| formula | space group | case | theory | remark | result |
|---|---|---|---|---|---|
| Cs5AuAs2 | R-3m | (11-20) surface, 15.3 Å film | vdW-DF3-opt2 | doubtful: it includes the strain energy of another functional's geometry | γ_surf 0.3 J m⁻² |
| VWFe2 | P4/mmm | (110) surface, 5.8 Å film | PBEsol+DMFT | - | largest local d moment surviving at long times in the paramagnet 0.468 μB; largest equal-time local magnetic moment of any d shell 1.955 μB; m*/m_band 1.517 |